Computed values

Calculations on the (10-10) surface of Ti6Bi2P (space group P-62m) (18.8 Å film) with HSEsol+SOC yield a near-Fermi-level density of states (DOS, window half-width ≈ 0.2 eV) of 0.530 states/eV per atom. With r2SCAN+rVV10, we obtain for NiIn2(010) (space group Fddd) (11.7 Å film) a near-Fermi-level density of states (DOS, window half-width ≈ 0.2 eV) of 0.438 states/eV per atom. With HISS, we obtain for ScZnIn(11-20) (space group P63mc) (8.9 Å film) a near-Fermi-level density of states (DOS, window half-width ≈ 0.2 eV) of 0.397 states/eV per atom. With r2SCAN+rVV10, we obtain for Rh3NiGa2(11-20) (space group P-3m1) (4.2 Å film) (remark: doubtful) a near-Fermi-level density of states (DOS, window half-width ≈ 0.2 eV) of 0.682 states/eV per atom. Calculations on Y2Ni2Cu3(100) (space group C2/m) (13.2 Å film) with rev-vdW-DF2 yield a near-Fermi-level density of states (DOS, window half-width ≈ 0.2 eV) of 0.555 states/eV per atom. Calculations on Ru2CoCu(11-20) (space group P-6m2) (7.8 Å film) with DFT (LDA) yield a near-Fermi-level density of states (DOS, window half-width ≈ 0.2 eV) of 1.361 states/eV per atom, a spin polarisation of the electronic states near the Fermi level of -3.90 % and a highest spin magnetic moment among all atomic sites of 1.580 μB. With DFT-PBEsol, we obtain for Pt3Ni(11-20) (space group R-3m) (6.8 Å film) (remark: doubtful) a near-Fermi-level density of states (DOS, window half-width ≈ 0.2 eV) of 1.757 states/eV per atom. Calculations on CrRu2Zn(110) (space group P4/mmm) (6.1 Å film) with DFT-r2SCAN yield a near-Fermi-level density of states (DOS, window half-width ≈ 0.2 eV) of 1.053 states/eV per atom. Calculations on Ti2IrSi2 (space group P4/mbm) with DFT (LDA) yield a near-Fermi-level density of states (DOS, window half-width ≈ 0.2 eV) of 0.547 states/eV per atom. With HSE06+D3(BJ), we obtain for a sheet of Ti2SbTe2 (space group R-3m) (2 layers) a near-Fermi-level density of states (DOS, window half-width ≈ 0.2 eV) of 0.428 states/eV per atom. Calculations on La4AgZn2Al(10-10) (space group R-3m) (6.1 Å film) with r2SCAN+SOC yield a near-Fermi-level density of states (DOS, window half-width ≈ 0.2 eV) of 0.882 states/eV per atom. Calculations on ZrNiGe(10-10) (space group P63mc) (3.5 Å film) with DFT-PBEsol yield a near-Fermi-level density of states (DOS, window half-width ≈ 0.2 eV) of 1.577 states/eV per atom. Calculations on β-zirconium monosilicide(100) (space group Cmcm) (11.2 Å film) with r2SCAN+D3(BJ)-ATM yield a near-Fermi-level density of states (DOS, window half-width ≈ 0.2 eV) of 0.602 states/eV per atom. Calculations on MgPtPdGe(110) (space group F-43m) (8.8 Å film) with MS-B86bl yield a near-Fermi-level density of states (DOS, window half-width ≈ 0.2 eV) of 0.454 states/eV per atom. Calculations on the (11-20) surface of BaSrPd2P2 (space group P-3m1) (4.1 Å film) with DFT-PBEsol yield a near-Fermi-level density of states (DOS, window half-width ≈ 0.2 eV) of 0.385 states/eV per atom. With r2SCAN+SOC, we obtain for Mg2LaPt (space group Cmcm) a near-Fermi-level density of states (DOS, window half-width ≈ 0.2 eV) of 0.505 states/eV per atom. Calculations on RhNi(100) (space group I41/amd) (7.2 Å film) with DFT-HSE06 (remark: doubtful: a missing or small moment may come from starting with too little spin, or none) yield a near-Fermi-level density of states (DOS, window half-width ≈ 0.2 eV) of 0.872 states/eV per atom. Calculations on Zr5C4 (space group R-3m) with r2SCAN+SOC yield a near-Fermi-level density of states (DOS, window half-width ≈ 0.2 eV) of 0.405 states/eV per atom. Calculations on the (100) surface of MnGaB (space group Cmmm) (8.4 Å film) with DFT-PBEsol yield a near-Fermi-level density of states (DOS, window half-width ≈ 0.2 eV) of 0.355 states/eV per atom, a spin polarisation of the electronic states near the Fermi level of 18.43 % and a highest spin magnetic moment among all atomic sites of 2.340 μB. Calculations on a freestanding sheet of Ta2Te3 (space group P21/m) (1 layer) with r2SCAN+D3(BJ)+SOC (remark: doubtful) yield a near-Fermi-level density of states (DOS, window half-width ≈ 0.2 eV) of 0.238 states/eV per atom. Calculations on ReO3 (space group P6/mmm) with DFT-HSE06 yield a near-Fermi-level density of states (DOS, window half-width ≈ 0.2 eV) of 0.161 states/eV per atom and an average vF of 8.923 10⁵ m/s. Calculations on MoRu2Ni (space group Imm2) with DFT-PBEsol yield a near-Fermi-level density of states (DOS, window half-width ≈ 0.2 eV) of 1.150 states/eV per atom, an average vF of 3.364 10⁵ m/s, an arithmetic mean of the Voigt and Reuss shear moduli of 127.0 GPa, an E_VRH of 333.3 GPa, a VRH Poisson's ratio of 0.312 and a vL (polycrystal) of 6.422 km/s. With SOGGA, we obtain for TaPt3Ni(110) (space group C2/c) (8.5 Å film) a near-Fermi-level density of states (DOS, window half-width ≈ 0.2 eV) of 0.940 states/eV per atom. With DFT-PBEsol, we obtain for a (0001) thin film of Mg4PdZn2 (about 7 Å thick (on the ordered crystal's own axes), with Li for the outermost Mg) a near-Fermi-level density of states (DOS, window half-width ≈ 0.2 eV) of 0.492 states/eV per atom. Calculations on CaYPt4Sn2(11-20) (space group P-6m2) (11.3 Å film) with rev-vdW-DF2 yield a near-Fermi-level density of states (DOS, window half-width ≈ 0.2 eV) of 0.519 states/eV per atom. With BEEF-vdW, we obtain for IrPdSi2 (space group Pmc21) a near-Fermi-level density of states (DOS, window half-width ≈ 0.2 eV) of 0.215 states/eV per atom. Calculations on a freestanding sheet of Nb2Te (space group P4/nmm) (2 layers) with r2SCAN+D3(BJ) yield a near-Fermi-level density of states (DOS, window half-width ≈ 0.2 eV) of 0.662 states/eV per atom. Calculations on La2NiAgZn(010) (space group P21/m) (6.7 Å film) with HISS+SOC yield a near-Fermi-level density of states (DOS, window half-width ≈ 0.2 eV) of 0.600 states/eV per atom. With AM05, we obtain for a (010) thin film of Ta5Ru (about 14 Å thick ({110} on the underlying cubic axes), with Hf for the outermost Ta) a near-Fermi-level density of states (DOS, window half-width ≈ 0.2 eV) of 1.187 states/eV per atom. With DFT-PBEsol, we obtain for BaSbAs(010) (space group P21/m) (8.5 Å film) (remark: doubtful) a near-Fermi-level density of states (DOS, window half-width ≈ 0.2 eV) of 0.467 states/eV per atom. Calculations on BaZnIn3(100) (space group I4mm) (7.1 Å film) with r2SCAN+rVV10 (remark: doubtful) yield a near-Fermi-level density of states (DOS, window half-width ≈ 0.2 eV) of 0.645 states/eV per atom. Calculations on MgScGa(001) (space group Pnma) (4.1 Å film) with DFT-r2SCAN yield a near-Fermi-level density of states (DOS, window half-width ≈ 0.2 eV) of 1.153 states/eV per atom.